Simulation summary

[ωB97X-D3(BJ)] gaseous Pt(PMe3)⁺, doublet, cation of: (trimethylphosphine)platinum: Pt–P distance = 2.189 Å
[ωB97X-D3(BJ)] gaseous Pt(PF3)3⁻, doublet, anion of: tris(trifluorophosphine)platinum: center-to-ligand Pt-P separation = 2.166 Å, min ∠P-Pt-P = 119 °, maximum bond angle θ(P-Pt-P) = 120 °
[PBE0-D3(BJ)] gaseous Pt(PMe3)3: Pt-L bond length (L bound through P) = 2.251 Å, intrinsic atomic orbital partial charge on the central platinum = -0.14 e, Bader charge of the central Pt atom = -0.55 e
[PBE0-D3(BJ)] gaseous Pt(PMe3)2: Pt-L bond length (L bound through P) = 2.228 Å, intrinsic atomic orbital partial charge on the central platinum = -0.49 e, Bader charge of the central Pt atom = -0.54 e